Simulation summary

Within DFT-r2SCAN, a (1-10) slab of Y3AgO6 (P-1) (terminated by O over O and O) is found to have a surface formation energy of 0.9 J/m².

A (011) slab of silver manganese phosphate (AgMnPO4) (P-1) (terminated by 2 O over 2 O and Ag2MnP2) was studied in r2SCAN+U, where its outward displacement of the outermost O atoms relative to the slab centre equals -0.07 Å.

A germanium antisite on the beryllium site in chalcopyrite BeGeAs2 was studied in r2SCAN with HSE06 band edges (remark: further charges may be stable), where its double donor level (2+/1+) above E_v equals 1.17 eV, its double donor level (2+/1+) below E_c equals 0.13 eV, its donor level (1+/0) above E_v equals 1.26 eV and its donor level (1+/0) below E_c equals 0.03 eV.

Within DFT-r2SCAN, a (110) slab of iron digermanide (FeGe2) (Fm-3m) (terminated by FeGe2 over FeGe2) is found to have a work function φ of 4.5 eV.

Within r2SCAN with HSE06 band edges, tellurium replacing antimony in Ca3SbBO3 (P6_3/mmc) (in the growth that favours it most) is found to have a defect formation energy at the valence band maximum (q = +1) of -1.10 eV, a defect formation energy at the valence band maximum (q = 0) of 1.52 eV and a defect formation energy at the valence band maximum (q = -1) of 4.46 eV.

A (100) slab of BaLaMgRuO6 (I-4) (terminated by 2 O over BaLaMgRuO2, from the bulk band edges) was studied in DFT-HSE06, where its ionization potential (IP) equals 6.7 eV.

H(i) migration in β-silicon nitride (q=+1) was studied in DFT-r2SCAN, where its migration barrier along [0 0 1] equals 1.22 eV and its upper-bound estimate of the three-dimensional migration energy barrier equals 1.82 eV.

Within r2SCAN+rVV10 with HSE06 band edges, the germanium vacancy in Ge3F8 (P2_1/c) (site 4e at 0.37 0.09 0.33, in the growth that favours it most) (remark: further charges may be stable) is found to have a defect formation energy at the valence band maximum (q = 0) of 2.10 eV, a defect formation energy at the valence band maximum (q = -1) of 4.78 eV and a defect formation energy at the valence band maximum (q = -2) of 6.33 eV.

Within r2SCAN with HSE06 band edges, an arsenic antisite on the phosphorus site in Zn2Sn2AsP3 (C2) (site 4c at 0.25 0.26 0.77, in the growth that favours it most) is found to have an E_form (E_F at midgap) of 0.03 eV.

Within DFT-HSE06, a (010) slab of orthorhombic cesium calcium iodide (terminated by half a layer of CsI over I, from the bulk band edges) is found to have an electron affinity of 1.2 eV.

A (010) slab of Na2TiCl4 (Pbam) (terminated by Na over Cl, from the bulk band edges) was studied in DFT-HSE06, where its electron affinity equals 1.9 eV.

Carbon replacing oxygen in Cd2(SO4)(OH)2 (C2/c) (site 8f at 0.11 0.42 0.41, in the growth that favours it most) was studied in r2SCAN with HSE06 band edges, where its E_form (E_F at midgap) equals 4.57 eV.

The neutral oxygen vacancy in schafarzikite-type MgSb2O4 (site 8g at 0.18 0.68 0.25, O-rich) was studied in DFT-r2SCAN, where its formation energy without structural relaxation equals 4.33 eV and its change in net magnetisation equals 0.0 μB.

Within DFT-r2SCAN, a self-localized hole in AgBiSCl2 (Cmcm) is found to have a polaron binding energy of 0.19 eV, an E_t − E_v of 0.62 eV and a structural distortion energy ΔE_dist of 0.43 eV.

Within DFT-r2SCAN, Y2Ir2O7 (Fd-3m) is found to have an E_form of -2.3 eV/atom.

Within DFT-HSE06, scandium replacing hafnium neighboring lanthanum replacing hafnium in HZO (HfZrO4) (Pc) (an ordered alloy) (remark: the host may rearrange around La_Hf–Sc_Hf(+1); the host may rearrange around La_Hf–Sc_Hf(0)) is found to have a donor level (1+/0) above E_v of 0.52 eV and a donor level (1+/0) below E_c of 5.06 eV.

Within DFT-r2SCAN, the (213) surface of YPS4 (I41/acd) (ending in S (out of PS) over 2 S (out of Y2S2), S, 2 S, 2 Y (out of Y2S2), P (out of PS) and P3S3) is found to have an outward displacement of the outermost S atoms relative to the slab centre of -0.40 Å.

A (010) slab of Ba2SnS4 (Ama2) (terminated by half a layer of Ba over S, from the bulk band edges) was studied in DFT-HSE06, where its ionization potential (IP) equals 5.0 eV.

Within r2SCAN with HSE06 band edges, carbon replacing nitrogen in LiSi2N3 (Cmc2_1) (site 8b at 0.2 0.36 0.13) is found to have a number of unpaired electrons per defect of charge +1 of 0.00, a number of unpaired electrons per defect of charge 0 of 1 and a number of unpaired electrons per defect of charge -1 of 0.00.

Within r2SCAN with HSE06 band edges, Pr vacancy in Pr2(HPO3)3·H2O (P21/c) (site 4e at 0.09 0.21 0.46) (remark: 4f levels left out) is found to have a transition level (1−/3−) above E_v of 4.31 eV and a transition level (1−/3−) below E_c of 3.12 eV.

Within DFT-r2SCAN, a (001) slab of Ta4W3Fe (Pmmm) (terminated by TaW over TaW and TaW) is found to have a work function φ of 4.9 eV.

Within r2SCAN+rVV10 with HSE06 band edges, fluorine replacing tellurium in InSiTe3 (P-31m) (in the growth that favours it most) (remark: further charges may be stable) is found to have an E_form (E_F at midgap) of 0.82 eV.

Within r2SCAN with HSE06 band edges, N on S's site in AgZn3GaS5 (P1) (site 1a at 0.14 0.52 0.61, in the growth that favours it most) (remark: further charges may be stable) is found to have an E_form (E_F at midgap) of 2.29 eV.

Within DFT-HSE06, interstitial fluorine neighboring a substitutional silicon dopant in germanium (Ge) is found to have a binding energy E_b for Fermi energy at the valence band edge (> 0 is attractive) of 0.39 eV, a binding energy E_b for Fermi energy at mid-gap (> 0 is attractive) of 0.32 eV, a binding energy E_b for Fermi energy at the conduction band edge (> 0 is attractive) of 0.32 eV and a binding energy E_b for neutral defects (> 0 is attractive) of 0.32 eV.